Calculated properties

Ru(0001), with a full layer of H in fcc hollows, C atom (in C8H25MoN4; bonded to 3 H and N; one of 8 alike) of reacted Mo(NMe2)4 (turned into C8H25MoN4 (with H from the slab, on Ru)), coverage 0.99 per nm² by r²SCAN+rVV10 (remark: other products may be lower) → distance from C to its nearest bonded H neighbour 1.09 angstrom, largest bond length d(C–H) 1.10 angstrom, C–N bond length 1.45 angstrom, height along the surface normal, measured from the adsorbate-free slab's topmost heavy atom 3.5 angstrom
Cu(111) (clean surface), C atom (bonded to 2 H, and to 3 Cu of the surface) of intact adsorbed CH2, adsorbate coverage of 1.14 per nm² by r²SCAN+rVV10 → distance from C to its nearest bonded H neighbour 1.10 angstrom, largest bond length d(C–H) 1.11 angstrom, shortest C–Cu_surf bond distance 1.96 angstrom, largest C(adsorbate)–Cu(surface) bond distance 2.04 angstrom, height along the surface normal, measured from the adsorbate-free slab's topmost heavy atom 1.4 angstrom
H-terminated Si(100)-(2×1) (one H per dimer atom), C atom (in C2H6Al; bonded to 3 H and Al; one of 2 alike) of reacted AlHMe2 (inserted into a surface Si-Si bond), adsorbate coverage of 0.85 per nm² by r²SCAN+rVV10 (remark: other products may be lower) → distance from C to its nearest bonded H neighbour 1.09 angstrom, largest bond length d(C–H) 1.10 angstrom, C–Al bond length 1.96 angstrom, height along the surface normal, measured from the adsorbate-free slab's topmost heavy atom 3.2 angstrom
bare β-Si3N4(0001), C atom (in C2H5S; bonded to 2 H, C and S) of reacted EtSH (split into C2H5S (on N and Si) and H (on Si)), coverage 0.67 per nm² by r²SCAN+rVV10 (remark: the surface is metastable, as it has a lower form; other products may be lower) → distance from C to its nearest bonded H neighbour 1.09 angstrom, largest bond length d(C–H) 1.10 angstrom, C-C bond distance 1.51 angstrom, C–S bond length 1.82 angstrom, height along the surface normal, measured from the adsorbate-free slab's topmost heavy atom 1.8 angstrom
clean m-HfO2(-111), C atom (bonded to 3 H and C; one of 2 alike) of intact adsorbed ZnEt2, adsorbate coverage of 0.76 per nm² by r²SCAN+rVV10 → distance from C to its nearest bonded H neighbour 1.09 angstrom, largest bond length d(C–H) 1.10 angstrom, C-C bond distance 1.53 angstrom, height along the surface normal, measured from the adsorbate-free slab's topmost heavy atom 1.8 angstrom
TiN(100) (clean surface), C atom (bonded to 3 H and Al; one of 2 alike) of intact adsorbed AlMe2(OiPr), adsorbate coverage of 0.86 per nm² by r²SCAN+rVV10 → distance from C to its nearest bonded H neighbour 1.09 angstrom, largest bond length d(C–H) 1.10 angstrom, C–Al bond length 1.98 angstrom, height along the surface normal, measured from the adsorbate-free slab's topmost heavy atom 2.8 angstrom
bare amorphous InGaZnO4, C atom (in C2H6Al; bonded to 3 H and Al) of reacted AlMe3 (split into C2H6Al (on O and Zn) and CH3 (on In)), coverage 0.86 per nm² by r²SCAN+rVV10 (remark: one small patch, and a learned potential made the glass; other products may be lower) → distance from C to its nearest bonded H neighbour 1.09 angstrom, largest bond length d(C–H) 1.10 angstrom, C–Al bond length 1.95 angstrom, height along the surface normal, measured from the adsorbate-free slab's topmost heavy atom 1.0 angstrom
Mo(110) with half a monolayer of O adsorbed at three-fold hollows in a (2×1) pattern, C atom (in CH3; bonded to 3 H, and to 3 Mo of the surface) of reacted AlMe2(OiPr) (split into C4H10AlO (on Mo and O) and CH3 (on Mo)), adsorbate coverage of 0.89 per nm² by r²SCAN+rVV10 (remark: other products may be lower) → distance from C to its nearest bonded H neighbour 1.10 angstrom, largest bond length d(C–H) 1.11 angstrom, shortest C–Mo_surf bond distance 2.27 angstrom, largest C(adsorbate)–Mo(surface) bond distance 2.64 angstrom, height along the surface normal, measured from the adsorbate-free slab's topmost heavy atom 0.8 angstrom
α-cristobalite SiO2(101) slab with single (Q3) silanols at a coverage of 4.9 nm⁻², C atom (bonded to 3 H and C; one of 6 alike) of intact adsorbed Al(iBu)3, adsorbate coverage of 0.61 per nm² by r²SCAN+rVV10 → distance from C to its nearest bonded H neighbour 1.09 angstrom, largest bond length d(C–H) 1.10 angstrom, C-C bond distance 1.53 angstrom, height along the surface normal, measured from the adsorbate-free slab's topmost heavy atom 2.9 angstrom
Ir(111), with a quarter layer of O in fcc hollows (2×2), C atom (bonded to 3 H and C) of intact adsorbed BuSH, coverage 0.98 per nm² by r²SCAN+rVV10 → distance from C to its nearest bonded H neighbour 1.09 angstrom, largest bond length d(C–H) 1.10 angstrom, C-C bond distance 1.52 angstrom, height along the surface normal, measured from the adsorbate-free slab's topmost heavy atom 2.6 angstrom
clean m-ZrO2(-111), C atom (bonded to 2 H, C and S) of intact adsorbed EtSH, adsorbate coverage of 0.75 per nm² by r²SCAN+rVV10 → distance from C to its nearest bonded H neighbour 1.09 angstrom, largest bond length d(C–H) 1.10 angstrom, C-C bond distance 1.52 angstrom, C–S bond length 1.82 angstrom, height along the surface normal, measured from the adsorbate-free slab's topmost heavy atom 2.0 angstrom
W(110) (clean surface), C atom (in CH3; bonded to 3 H, and to 3 W of the surface) of reacted AlMe2(OiPr) (split into C4H10AlO (on W) and CH3 (on W)), adsorbate coverage of 0.88 per nm² by r²SCAN+rVV10 (remark: other products may be lower) → distance from C to its nearest bonded H neighbour 1.11 angstrom, largest bond length d(C–H) 1.12 angstrom, shortest C–W_surf bond distance 2.25 angstrom, largest C(adsorbate)–W(surface) bond distance 2.46 angstrom, height along the surface normal, measured from the adsorbate-free slab's topmost heavy atom 1.8 angstrom
bare α-Al2O3(0001), C atom (bonded to 2 H, C and Zn, and to Al of the surface; C-C 1.54 Å, C-Zn 2.02 Å, C-surface Al 2.31 Å) of intact adsorbed ZnEt2, coverage 0.73 per nm² by r²SCAN+rVV10 (remark: at best metastable, as a reacted form is lower) → distance from C to its nearest bonded H neighbour 1.10 angstrom, largest bond length d(C–H) 1.12 angstrom, height along the surface normal, measured from the adsorbate-free slab's topmost heavy atom 2.5 angstrom
RuAl(110) (clean surface), C atom (in CH3; bonded to 3 H, and to 2 Ru of the surface) of reacted SiMe3(NHSiMe3) (split into C5H16NSi2 (on Ru) and CH3 (on Ru)), adsorbate coverage of 1.00 per nm² by r²SCAN+rVV10 (remark: other products may be lower) → distance from C to its nearest bonded H neighbour 1.09 angstrom, largest bond length d(C–H) 1.19 angstrom, shortest C–Ru_surf bond distance 2.21 angstrom, largest C(adsorbate)–Ru(surface) bond distance 2.28 angstrom, height along the surface normal, measured from the adsorbate-free slab's topmost heavy atom 1.9 angstrom